DFT results

With DFT (PBE), we obtain for Ba1 Mg1 O7 Se2 (Ama2, No. 40) an electron effective mass m* of 0.80 m₀.

With DFT (PBEsol), we obtain for Li2TaNbO6 (C2) (+1% uniaxial strain along [001], other dimensions held) an electron effective mass m* of 1.93 m₀.